DFT results

YAg2ScS4 [P2/m] / r²SCAN / field gradient Vzz (Y) 2.88 ×10²¹ V/m² / field gradient's asymmetry (Y) 0.27 / field gradient Vzz (Sc) 1.04 ×10²¹ V/m² / field gradient's asymmetry (Sc) 0.76 / quadrupole coupling size (Sc) 5.53 MHz / highest NQR line (Sc) 1.11 MHz